Computed values

When BeZn3Te4 [R3m, No. 160] is calculated with DFT-r2SCAN, the CBM effective mass is 0.14 mₑ.
When Zr3HfO8 [Pmm2, No. 25] (+1% uniaxial strain parallel to [001]) is calculated with DFT-PBEsol, the CBM effective mass is 0.81 mₑ.
When InGaS2 [Pmn21] is calculated with DFT-PBEsol, the CBM effective mass is 0.27 mₑ.
We ran GLLB-SC on Ga8P5As3 [Pm, No. 6] and found that its CBM effective mass is 0.18 mₑ.
When Cd5SnS2Se4 [P3m1, No. 156] is calculated with PBE+D3, the CBM effective mass is 0.15 mₑ.
We ran DFT-PBEsol on GeSi3O8 [Pmmm, No. 47] (under biaxial strain of +1.6% in the (001) plane) and found that its CBM effective mass is 0.39 mₑ.
When CdZn4S5 [I-4m2, No. 119] is calculated with DFT-PBEsol, the CBM effective mass is 0.16 mₑ.
When SnGeSi2O8 [Pmmm, No. 47] is calculated with revPBE+D3(BJ), the CBM effective mass is 0.28 mₑ.
When AlGaP2 [P-4m2, No. 115] (under biaxial strain of -1% in the (001) plane) is calculated with DFT-PBEsol, the CBM effective mass is 0.35 mₑ.
When KCr3O8 [C2/m, No. 12] ([001] axis strained by +2%, remaining dimensions unchanged) is calculated with DFT-PBE, the CBM effective mass is 1.13 mₑ.
We ran PBE+D3 on InAlO3 [R3c, No. 161] (under biaxial strain of +1.5% in the (0001) plane) and found that its CBM effective mass is 0.26 mₑ.
We ran revPBE on a free-standing 2D crystal of In5GaTe2Se4 (biaxial in-plane strain ε = -1.5%) and found that its CBM effective mass is 0.19 mₑ.